Calculated properties

- orthorhombic Mn3Si2Al in Cmmm, No. 65, using the Mn3Ga2Al cell parameters: HSE06 hybrid DFT calculated energy band gap 0.00 eV
- rhombohedral ordered In0.5Ga0.25Al0.25Sb in R3m, No. 160: r2SCAN meta-GGA (remark: doubtful: the gap is so narrow that the bands may be crossed or inverted) calculated energy band gap 0.10 eV
- monoclinic Ca3Nb2O8 in C2/m, No. 12: r2SCAN meta-GGA calculated energy band gap 4.68 eV
- Sr3Lu2Ag2O5Se2 in I4/mmm: DD-RSH-CAM calculated energy band gap 2.86 eV